DFT results

Within PET-MAD-S 1.6 (machine-learned potential), Ag2MgSiO4 (space group I-4) (4 GPa) is found to have a volume of 13 Å³ per atom. Within r2SCAN, Y2CoPt3Si4 (space group P-4m2) is found to have a density of states within about 0.2 eV of the Fermi level of 0.386 states/eV per atom, a spin polarisation near the Fermi level of 6.91 %, a shear modulus (Hill average) of 63.71 GPa, a Young's modulus (Hill average) of 168.8 GPa, an elastic constant C11 of 244.1 GPa and an elastic constant C12 of 86.94 GPa. HfPdFeGa (space group F-43m) was studied in PBEsol (remark: not the ground state), where its formation energy equals -0.5 eV per atom. NaBa2O6I (space group Fm-3m) was studied in LDA, where its calculated smallest direct gap equals 1.688 eV. CsHgScF6 (space group P312) was studied in PET-MAD-S 1.6 (machine-learned potential), where its shear modulus (Hill average) equals 7.23 GPa, its Young's modulus (Hill average) equals 19.92 GPa, its elastic constant C11 equals 50.00 GPa, its elastic constant C12 equals 38.65 GPa, its elastic constant C13 equals 17.85 GPa and its elastic constant C33 equals 26.01 GPa. Within r2SCAN+D3(BJ), TiSn2S3Se3 (space group R3) is found to have a volume of 24 Å³ per atom. CaAu5Si2 (space group Immm) (under uniaxial strain of +1% in the [010] direction, other dimensions fixed) was studied in HSE06, where its calculated band gap equals 0.0 eV. Within PBEsol, Ca3NbAu4 (space group P4/mmm) is found to have a density of states within about 0.2 eV of the Fermi level of 0.820 states/eV per atom, a shear modulus (Hill average) of 19.74 GPa, a Young's modulus (Hill average) of 54.43 GPa, an elastic constant C11 of 82.54 GPa, an elastic constant C12 of 73.55 GPa and an elastic constant C13 of 63.20 GPa.